formula & system & method & remark & result \\
\hline
a-Ga$_{2}$O$_{3}$ & Ga atom (bonded to 5 O; 3.90 Å from the defect) at an O vacancy (charge 0; the missing O was bonded to 2 Ga; nearest metals Ga at 1.3 Å, Ga at 1.6 Å, Ga at 3.0 Å, Ga at 3.5 Å and Ga at 3.7 Å) & HSE06 on r²SCAN geometries & such values missed their lab check; a learned potential made the glass; includes a lasting rearrangement of the glass & ⁷¹Ga quadrupolar coupling constant C_Q -19.5 MHz \\
InGaZnO$_{4}$ in a low-density amorphous state at 5.53 g/cm³ & Ga atom (bonded to 4 O at 1.84 to 1.92 Å), quenched, defect-free, sample ID 4 & r²SCAN with semicore states & such values missed their lab check; a learned potential made the glass & ⁷¹Ga quadrupolar coupling constant C_Q 14.8 MHz \\
amorphous In-Ga-Zn-O (In:Ga:Zn = 2:3:1) & Ga atom (bonded to 5 O at 1.85 to 2.15 Å), quenched, defect-free, sample ID 2 & LAK on r²SCAN geometries & such values missed their lab check; a learned potential made the glass & ⁷¹Ga quadrupolar coupling constant C_Q -20.2 MHz \\
amorphous In-Ga-Zn-O (In:Ga:Zn = 4:2:3) & Ga atom (bonded to 4 O; 3.69 Å from the defect) at an O vacancy holding one H (charge -1; as H on metal; the missing O was bonded to 2 In and 2 Ga; nearest metals In at 1.5 Å, Zn at 1.7 Å, In at 2.3 Å, Ga at 2.8 Å and Ga at 3.7 Å) & HSE06 on r²SCAN geometries & such values missed their lab check; a learned potential made the glass; metals trap two of the electrons, and in HSE06 such forms are almost never as stable as charge +1; the sign means little, as η is near 1 & ⁷¹Ga quadrupolar coupling constant C_Q -18.6 MHz \\
amorphous In-Ga-Zn-O (In:Ga:Zn = 2:2:1) & Ga atom (bonded to 5 O; to 4 O without the defect; 3.60 Å from the defect) at interstitial H (charge +1; as a hydroxyl; nearest metals Ga at 2.4 Å, In at 2.6 Å, In at 2.7 Å, In at 3.0 Å and Ga at 3.3 Å) & r2SCAN & such values missed their lab check; a learned potential made the glass; includes a lasting rearrangement of the glass; the sign means little, as η is near 1 & ⁷¹Ga quadrupolar coupling constant C_Q -22.9 MHz; η$_{Q}$ 0.95 \\
amorphous In-Ga-Zn-O (In:Ga:Zn = 1:3:2) & Ga atom (bonded to 4 O; 3.98 Å from the defect) at an O vacancy holding one H (charge -1; as H on metal; the missing O was bonded to 1 In and 2 Ga; nearest metals Ga at 1.5 Å, Ga at 1.7 Å, In at 2.7 Å, Zn at 3.1 Å and In at 3.5 Å) & HSE06 on r²SCAN geometries & such values missed their lab check; a learned potential made the glass; metals trap two of the electrons, and in HSE06 such forms are almost never as stable as charge +1 & ⁷¹Ga quadrupolar coupling constant C_Q 9.9 MHz \\
gallium zinc oxide (amorphous, 5 Ga per 1 Zn) & Ga atom (with a share of the trapped electrons; neighbours O at 1.86, 1.88 and 1.98 Å; nearest metal Ga at 2.38 Å; 1.7 Å from the defect) at an O vacancy holding one H (charge -1; as H on metal; the missing O was bonded to 2 Ga and 2 Zn; nearest metals Ga at 1.4 Å, Ga at 1.7 Å, Ga at 2.1 Å, Ga at 3.0 Å and Ga at 3.6 Å) & r2SCAN & such values missed their lab check; a learned potential made the glass; metals trap two of the electrons, and in HSE06 such forms are almost never as stable as charge +1 & ⁷¹Ga quadrupolar coupling constant C_Q -28.2 MHz; η$_{Q}$ 0.74 \\
amorphous In-Ga-Zn-O (In:Ga:Zn = 1:4:1) & Ga atom (bonded to 4 O; 3.66 Å from the defect) at an O vacancy (charge 0; the missing O was bonded to 1 In and 1 Ga; nearest metals Ga at 1.6 Å, In at 1.7 Å, Ga at 2.8 Å, Zn at 3.0 Å and Ga at 3.7 Å) & HSE06 on r²SCAN geometries & such values missed their lab check; a learned potential made the glass & ⁷¹Ga quadrupolar coupling constant C_Q -13.0 MHz \\
amorphous In-Ga-Zn-O (In:Ga:Zn = 1:2:1) & Ga atom (bonded to 4 O; 2.77 Å from the defect) at interstitial H (charge +1; as a hydroxyl; nearest metals Zn at 2.4 Å, Ga at 2.4 Å, In at 2.4 Å, Ga at 2.8 Å and In at 2.8 Å) & LAK on r²SCAN geometries & such values missed their lab check; a learned potential made the glass & ⁷¹Ga quadrupolar coupling constant C_Q -11.8 MHz \\
indium gallium oxide (amorphous, 1 In per 2 Ga) & Ga atom (bonded to 5 O; 3.83 Å from the defect) at an O vacancy holding one H (charge -1; as H on metal; the missing O was bonded to 4 In; nearest metals In at 2.0 Å, In at 2.1 Å, In at 2.2 Å, In at 2.8 Å and Ga at 3.3 Å) & r2SCAN & such values missed their lab check; a learned potential made the glass; metals trap two of the electrons, and in HSE06 such forms are almost never as stable as charge +1; the sign means little, as η is near 1 & ⁷¹Ga quadrupolar coupling constant C_Q -8.7 MHz; η$_{Q}$ 0.95 \\
amorphous In-Ga-Zn-O (In:Ga:Zn = 3:2:1) & Ga atom (bonded to 5 O; to 4 O without the defect; 3.54 Å from the defect) at an O vacancy (charge +2; the missing O was bonded to 2 In and 2 Ga; nearest metals In at 2.2 Å, Ga at 2.2 Å, Ga at 2.3 Å, In at 2.4 Å and In at 3.0 Å) & r2SCAN & such values missed their lab check; a learned potential made the glass; includes a lasting rearrangement of the glass & ⁷¹Ga quadrupolar coupling constant C_Q -20.8 MHz; η$_{Q}$ 0.26 \\
amorphous In-Ga-Zn oxide (In:Ga:Zn = 1:1:2) & Ga atom (bonded to 6 O; 3.73 Å from the defect) at an O vacancy holding one H (charge +1; as H on metal; the missing O was bonded to 1 In, 1 Ga and 2 Zn; nearest metals Zn at 1.9 Å, Zn at 1.9 Å, In at 2.3 Å, Ga at 2.9 Å and Ga at 3.6 Å) & r2SCAN & such values missed their lab check; a learned potential made the glass & ⁷¹Ga quadrupolar coupling constant C_Q 14.0 MHz; η$_{Q}$ 0.35 \\
amorphous In-Ga-Zn-O (In:Ga:Zn = 5:1:3) & Ga atom (bonded to 5 O at 1.87 to 2.07 Å), quenched, defect-free, sample ID 3 & r²SCAN with semicore states & such values missed their lab check; a learned potential made the glass & ⁷¹Ga quadrupolar coupling constant C_Q -11.8 MHz \\
gallium zinc oxide (amorphous, 1 Ga per 2 Zn) & Ga atom (bonded to 4 O; 3.97 Å from the defect) at an O vacancy (charge +2; the missing O was bonded to 4 Zn; nearest metals Zn at 2.2 Å, Zn at 2.6 Å, Zn at 3.0 Å, Ga at 3.1 Å and Zn at 3.2 Å) & HSE06 on r²SCAN geometries & such values missed their lab check; a learned potential made the glass & ⁷¹Ga quadrupolar coupling constant C_Q 10.9 MHz \\
indium gallium oxide (amorphous, 1 In per 5 Ga) & Ga atom (bonded to 4 O; 3.18 Å from the defect) at an O vacancy (charge 0; the missing O was bonded to 3 Ga; nearest metals Ga at 1.5 Å, Ga at 1.8 Å, Ga at 2.1 Å, Ga at 3.2 Å and Ga at 3.5 Å) & HSE06 on r²SCAN geometries & such values missed their lab check; a learned potential made the glass & ⁷¹Ga quadrupolar coupling constant C_Q -21.3 MHz \\
amorphous In-Ga-Zn-O (In:Ga:Zn = 1:3:6) & Ga atom (bonded to 4 O; 3.67 Å from the defect) at an O vacancy (charge +2; the missing O was bonded to 1 Ga and 3 Zn; nearest metals Zn at 2.1 Å, Zn at 2.4 Å, Ga at 2.5 Å, Ga at 2.9 Å and Zn at 3.2 Å) & LAK on r²SCAN geometries & such values missed their lab check; a learned potential made the glass; the structure isn't a minimum in HSE06; includes a lasting rearrangement of the glass & ⁷¹Ga quadrupolar coupling constant C_Q -21.1 MHz \\